First-principles data

- Zn2SnSiAs4 (I-42m), (100) surface, 14.2 Å film: r²SCAN+D3(BJ) electron affinity 4.83 eV
- ZrMoSi4C6 (Pmm2, no. 25), neutral C antisite on the Si site (site 3 of 4), 48-atom cell, from the pure elements: PBEsol defect formation energy 4.04 eV
- CuGe2P3 (Cc, no. 9), (010) surface, 17.0 Å film: HSE06 theoretical smallest direct gap 0.979 eV [measured: bulk CuGe2P3 (E1, F-43m): optical gap = 0.9 eV (powder, 300 K, diffuse reflection)]
- HfBiTe (R-3m, no. 166), atomically thin sheet, 3 layers: rev-vdW-DF2 (remark: doubtful) work function 4.79 eV